Task: estimate the DFT-LDA result for ReMoW2S8 (space group No. 187) (at 0.5 GPa).
Answer: density of states within about 0.4 eV of the Fermi energy 0.302 states/eV per atom

Q: What does GGA-PBEsol give for VTa2NbS8 (space group Pmmm)?
A: The density of states within about 0.4 eV of the Fermi energy is 0.560 states/eV per atom, the spin polarisation in the vicinity of the Fermi level is 13.41 % and the maximum spin magnetic moment on a single atom is 0.677 μB.